Simulation summary

We ran PBEsol ΔSCF on r2SCAN+rVV10 geometries on a Nb atom (bonded to 5 F, and to O of the surface) of intact adsorbed NbF5 on OH-terminated α-cristobalite SiO2(101) bearing 4.9 single Si–OH groups per square nanometer (at a coverage of 0.61/nm²) (remark: its lab check passed, but had no case like this; its calibration, in a metal, may not carry over; less sure, as electrons probably drifted into a level that the hole pulls down; less sure for a transition metal in a compound) and found that its core-level Nb 3d5/2 binding energy (from the vacuum level of the adsorbate-free surface, calibrated to one measured line) is 215.20 eV.
When a Nb atom (bonded to 5 Cl) of gaseous niobium pentachloride (NbCl5) (free molecule) is calculated with RPBE ΔSCF on r2SCAN+rVV10 geometries (remark: its lab check passed, but lacked some of these elements; its calibration, in a metal, may not carry over; less sure for a transition metal in a compound), the core-level Nb 3d5/2 binding energy (from the vacuum level, calibrated to one measured line) is 214.17 eV.
We ran PBEsol ΔSCF on r2SCAN+rVV10 geometries on a Nb atom (bonded to 5 Cl, and to Al of the surface) of intact adsorbed NbCl5 on bare RuAl(110) (coverage 1.00 per nm²) (remark: its lab check passed, but had no case like this; its calibration, in a metal, may not carry over; at best metastable, as a reacted form is lower; less sure for a transition metal in a compound) and found that its core-level Nb 3d5/2 binding energy (from the Fermi level, calibrated to one measured line) is 204.47 eV.
When a surface Nb atom (bonded to 14 Nb; 2.2 Å below the surface's top heavy atom; one of 16 alike) of bare (110)-oriented niobium surface is calculated with r2SCAN ΔSCF on r2SCAN+rVV10 geometries (remark: its lab check passed, but had no case like this), the core-level Nb 3d5/2 binding energy (from the Fermi level, calibrated to one measured line) is 202.35 eV, the core-level Nb 3d5/2 binding-energy shift (relative to the substrate's own line) is 0.08 eV, the initial-state part of the Nb 3d5/2 shift (relative to the substrate's own line) is 0.02 eV and the final-state (screening) part of the Nb 3d5/2 shift (relative to the substrate's own line) is 0.06 eV.